Computed values

Within r2SCAN+rVV10, h-BN-like ZnO with 25% Sr substitution on the cation sublattice, layers constrained to be planar (fully relaxed Zn₃₆Sr₁₂O₄₈ supercell, one special quasi-random structure) is found to have an average AIM (Bader) charge of Zn of 1.27 e, an average AIM (Bader) charge of Sr of 1.54 e and an average AIM (Bader) charge of O of -1.34 e.
Within r2SCAN+rVV10, nonpolar layered hexagonal ZnO in which the layers are held flat and magnesium substitutes for 25% of all cations while occupying only alternate basal layers (relaxed lattice, Zn₃₆Mg₁₂O₄₈ simulation cell) is found to have an average AIM (Bader) charge of Zn of 1.30 e, an average AIM (Bader) charge of Mg of 1.74 e and an average AIM (Bader) charge of O of -1.41 e.
h-BN-like ZnO with 50% Mg substitution on the cation sublattice, layers constrained to be planar (pinned to the wurtzite polymorph's (0001) surface mesh, biaxial in-plane strain of -1%, cation disorder from a single Zn₂₄Mg₂₄O₄₈ SQS) was studied in r2SCAN+rVV10, where its average AIM (Bader) charge of Zn equals 1.29 e, its average AIM (Bader) charge of Mg equals 1.73 e and its average AIM (Bader) charge of O equals -1.51 e.
Within r2SCAN+rVV10, wurtzite ZnO with 8.33% Be on the cation sublattice (fully relaxed Zn₄₄Be₄O₄₈ supercell, one special quasi-random structure) is found to have an average AIM (Bader) charge of Zn of 1.29 e, an average AIM (Bader) charge of Be of 1.76 e and an average AIM (Bader) charge of O of -1.33 e.
the layered hexagonal polymorph of ZnO with its layers kept planar (in-plane lattice fixed to that of wurtzite (0001) at -1% biaxial strain) was studied in r2SCAN+rVV10, where its average AIM (Bader) charge of Zn equals 1.31 e and its average AIM (Bader) charge of O equals -1.31 e.
Within r2SCAN+rVV10, wurtzite ZnO with 4.17% of the anions replaced by S (relaxed lattice, Zn₄₈O₄₆S₂ simulation cell) is found to have an average AIM (Bader) charge of Zn of 1.28 e, an average AIM (Bader) charge of O of -1.29 e and an average AIM (Bader) charge of S of -1.01 e.
wurtzite ZnO with Sr on 4.17% of the cation sites (stress-free, one quasi-random Zn46Sr2O48 cell) was studied in r2SCAN+rVV10, where its average AIM (Bader) charge of Zn equals 1.28 e, its average AIM (Bader) charge of Sr equals 1.55 e and its average AIM (Bader) charge of O equals -1.30 e.
wz-ZnO:Li,Y with 16.7% Li and 16.7% Y as percentages of all cation sites (fully relaxed Zn₃₂Li₈Y₈O₄₈ supercell, one special quasi-random structure) was studied in r2SCAN+rVV10, where its average AIM (Bader) charge of Zn equals 1.27 e, its average AIM (Bader) charge of Li equals 0.89 e, its average AIM (Bader) charge of Y equals 2.16 e and its average AIM (Bader) charge of O equals -1.35 e.
Within r2SCAN+rVV10, wurtzite ZnO with Na on 4.17% of the cation sites and Sc on 4.17% of the cation sites (stress-free, one quasi-random Zn44Na2Sc2O48 cell) is found to have an average AIM (Bader) charge of Zn of 1.29 e, an average AIM (Bader) charge of Na of 0.85 e, an average AIM (Bader) charge of Sc of 2.02 e and an average AIM (Bader) charge of O of -1.30 e.
Within r2SCAN+rVV10, wurtzite ZnO with 25% Be on the cation sublattice (fully relaxed Zn₃₆Be₁₂O₄₈ supercell, one special quasi-random structure) is found to have an average AIM (Bader) charge of Zn of 1.28 e, an average AIM (Bader) charge of Be of 1.76 e and an average AIM (Bader) charge of O of -1.41 e.
rock salt ZnO with Ca on 4.17% of the cation sites (stress-free, one quasi-random Zn46Ca2O48 cell) was studied in r2SCAN+rVV10, where its average AIM (Bader) charge of Zn equals 1.33 e, its average AIM (Bader) charge of Ca equals 1.52 e and its average AIM (Bader) charge of O equals -1.34 e.
Within r2SCAN+rVV10, wz-ZnO:Li,Ga with 8.33% Li and 8.33% Ga as percentages of all cation sites (fully relaxed Zn₄₀Li₄Ga₄O₄₈ supercell, one special quasi-random structure) is found to have an average AIM (Bader) charge of Zn of 1.29 e, an average AIM (Bader) charge of Li of 0.89 e, an average AIM (Bader) charge of Ga of 1.91 e and an average AIM (Bader) charge of O of -1.30 e.
(Li, Sc)-codoped ZnO in the rocksalt structure (25% and 25% of cation sites, respectively) (fully relaxed Zn₂₄Li₁₂Sc₁₂O₄₈ supercell, one special quasi-random structure) was studied in r2SCAN+rVV10, where its average AIM (Bader) charge of Zn equals 1.32 e, its average AIM (Bader) charge of Sc equals 2.06 e, its average AIM (Bader) charge of Li equals 0.90 e and its average AIM (Bader) charge of O equals -1.40 e.
(Li, In)-codoped ZnO in the rocksalt structure (8.33% and 8.33% of cation sites, respectively) (fully relaxed Zn₄₀Li₄In₄O₄₈ supercell, one special quasi-random structure) was studied in r2SCAN+rVV10, where its average AIM (Bader) charge of Zn equals 1.33 e, its average AIM (Bader) charge of In equals 1.92 e, its average AIM (Bader) charge of Li equals 0.91 e and its average AIM (Bader) charge of O equals -1.34 e.
Within r2SCAN+rVV10, wurtzite ZnO with Mg on 41.7% of the cation sites (stress-free, one quasi-random Zn28Mg20O48 cell) is found to have an average AIM (Bader) charge of Zn of 1.27 e, an average AIM (Bader) charge of Mg of 1.73 e and an average AIM (Bader) charge of O of -1.47 e.
Within r2SCAN+rVV10, layered hexagonal (held flat) ZnO with uncompensated vacancies on 4.17% of the O sites (relaxed lattice, Zn₄₈O₄₆ simulation cell) is found to have an average AIM (Bader) charge of Zn of 1.25 e and an average AIM (Bader) charge of O of -1.31 e.